Simulation summary

With r²SCAN+SOC, we obtain for AgSbTeO6 (P-31c) (remark: The undoped crystal's own electrons and holes change the coefficient by 10 μV/K or more up to 10¹⁸ per cm³ at 600 K and up to 10²⁰ at 900 K, and the second set's often at heavier doping and lower temperature too. Those values, of which some even have their sign reversed, hang on the gap, and on giving electrons and holes the same relaxation time. r2SCAN usually makes a gap too narrow. HSE06 gives these bands a gap of 1.85 eV) an undoped thermopower S at 600 K with relaxation time inversely proportional to the DOS of -498 uV/K and an undoped thermopower S at 900 K with relaxation time inversely proportional to the DOS of -323 uV/K.

With DFT (r2SCAN), we obtain for anti-CdI2-type Ta$_2$C (T/K = 600) a median mean free path (MFP) of heat-conducting phonons of 140 nm, a median group velocity v$_g$ of the heat carriers of 2.1 km/s and a median phonon scattering time for heat-carrying modes of 46 ps.

Calculations on GeS (P6$_3$mc, no. 186) (T/K = 600) with r²SCAN+rVV10 yield a median phonon group velocity (heat-carrying modes, κ$_{max}$ direction) of 2.0 km/s and a median phonon scattering time for heat-carrying modes in the direction of best heat conduction of 2.2 ps.

Calculations on electrons as charge carriers in Ba$_4$Se$_3$S (R-3m, no. 166) with HSE06+SOC yield a Seebeck coefficient α for a doping density of 1e+18/cm³ at 600 K of -584 uV/K, a Seebeck coefficient α for a doping density of 1e+19/cm³ at 600 K of -387 uV/K, a Seebeck coefficient α for a doping density of 1e+20/cm³ at 600 K of -198 uV/K and a Seebeck coefficient α for a doping density of 1e+21/cm³ at 600 K of -53 uV/K.

Calculations on Hf$_6$Al$_6$N (Fd-3m, no. 227) with DFT (r2SCAN) yield an average linear thermal expansion coefficient at 1000 K of 8.6 ppm/°C and an average linear thermal expansion coefficient at 1300 K of 8.6 ppm/°C.

Calculations on defect chalcopyrite CdIn2Te4 (I-4) with r²SCAN+rVV10 yield a mean on-site interatomic force constant (IFC) for Cd of 75 N/m, a mean on-site interatomic force constant (IFC) for In of 114 N/m and a mean on-site interatomic force constant (IFC) for Te of 98 N/m.

Calculations on SrO$_2$ (I4/mmm, no. 139) with DFT (r2SCAN) yield an average Sr vibrational frequency ω$_{av}$ of 138 cm⁻¹ and an average O vibrational frequency ω$_{av}$ of 323 cm⁻¹.

With DFT (r2SCAN), we obtain for Ba$_3$B$_2$N$_4$ (P2$_1$2$_1$2$_1$, no. 19) (remark: without LO-TO splitting) a highest Γ-point phonon frequency of 1742 cm⁻¹.

With DFT (r2SCAN), we obtain for Ca$_4$IrO$_6$ (R-3c, no. 167) a vibrational contribution to the free energy at 50 K of 57 meV per atom, a vibrational contribution to the free energy at 100 K of 55 meV per atom, a vibrational contribution to the free energy at 200 K of 46 meV per atom, a vibrational contribution to the free energy at 298 K of 28 meV per atom, a vibrational contribution to the free energy at 600 K of -64 meV per atom and a vibrational contribution to the free energy at 1000 K of -244 meV per atom.

Calculations on Ag$_3$CrF$_8$ (C222, no. 21) with r²SCAN+U (remark: has imaginary modes; may be too low, without LO-TO splitting) yield a max. phonon frequency of 566 cm⁻¹.

With r²SCAN and HSE06, we obtain for NbCu$_2$NdSr$_2$O$_8$ (I4/mcm, no. 140) (remark: has imaginary modes) an ε$_∞$ of 4.78, a RI of 2.19, a birefringence Δn of 0.150, a below-gap reflectance of 0.139, a high-frequency polarizability α$_∞$ of 23.5 Å³ per formula unit and a maximum polar LO phonon wavenumber of 760 cm⁻¹.

With DFT-PBEsol, we obtain for Ni8Ir (I4/mmm) an electrical resistivity at 300 K of 5.7 μΩ-cm.